First-principles data

Compound, Symmetry, Case, Theory, Result
Pt₄SSe₉Ti, P3m1, -, PBEsol+DMFT, largest lasting magnetic moment of any d shell in the paramagnetic regime 0.201 Bohr magnetons; maximum equal-time d-shell moment 1.444 Bohr magnetons; quasiparticle mass enhancement factor m*/m_b 1.157
CrMoNi₂Ti₄, P4/mmm, -, PBEsol+DMFT, largest lasting magnetic moment of any d shell in the paramagnetic regime 0.678 Bohr magnetons; maximum equal-time d-shell moment 2.106 Bohr magnetons; quasiparticle mass enhancement factor m*/m_b 1.325
TaTi₂, Fd3̄m, -, PBEsol+DMFT, largest lasting magnetic moment of any d shell in the paramagnetic regime 0.324 Bohr magnetons; maximum equal-time d-shell moment 1.664 Bohr magnetons; quasiparticle mass enhancement factor m*/m_b 1.198
CoNbSe₂, P4̄m2, "biaxially strained by +3.6% in the (001) plane, cell otherwise fixed", PBEsol+DMFT, largest lasting magnetic moment of any d shell in the paramagnetic regime 0.565 Bohr magnetons; maximum equal-time d-shell moment 1.726 Bohr magnetons; quasiparticle mass enhancement factor m*/m_b 1.718
FeGa₄Ir₃, Im3̄m, -, PBEsol+DMFT, largest lasting magnetic moment of any d shell in the paramagnetic regime 0.214 Bohr magnetons; maximum equal-time d-shell moment 1.705 Bohr magnetons; quasiparticle mass enhancement factor m*/m_b 1.202
ZrV2N, Cmmm, -, PBEsol+DMFT, largest lasting magnetic moment of any d shell in the paramagnetic regime 0.263 Bohr magnetons; maximum equal-time d-shell moment 1.839 Bohr magnetons; quasiparticle mass enhancement factor m*/m_b 1.276
TbMnSb2, P4/nmm, -1.2% biaxial strain in the (001) plane, PBEsol+DMFT, largest lasting magnetic moment of any d shell in the paramagnetic regime 3.381 Bohr magnetons; maximum equal-time d-shell moment 3.557 Bohr magnetons
Fe₄Ge₄Hf₂Ti, Immm, -, PBEsol+DMFT, largest lasting magnetic moment of any d shell in the paramagnetic regime 0.592 Bohr magnetons; maximum equal-time d-shell moment 1.826 Bohr magnetons; quasiparticle mass enhancement factor m*/m_b 1.621
C₂FeSc, Amm2, at the lattice parameters of ErFeC₂, PBEsol+DMFT, largest lasting magnetic moment of any d shell in the paramagnetic regime 0.515 Bohr magnetons; maximum equal-time d-shell moment 1.803 Bohr magnetons; quasiparticle mass enhancement factor m*/m_b 1.484
HgMn₂PbTe₄, C2/m, -, PBEsol+DMFT, largest lasting magnetic moment of any d shell in the paramagnetic regime 4.187 Bohr magnetons; maximum equal-time d-shell moment 4.254 Bohr magnetons
Ni3P2, P-4m2, +1% uniaxial strain along [100], PBEsol+DMFT, largest lasting magnetic moment of any d shell in the paramagnetic regime 0.068 Bohr magnetons; maximum equal-time d-shell moment 1.020 Bohr magnetons; quasiparticle mass enhancement factor m*/m_b 1.217
Co₃FePd, P1̄, "P1̄ ordered phase, 75% dissimilar pairs", PBEsol+DMFT, largest lasting magnetic moment of any d shell in the paramagnetic regime 2.270 Bohr magnetons; maximum equal-time d-shell moment 2.617 Bohr magnetons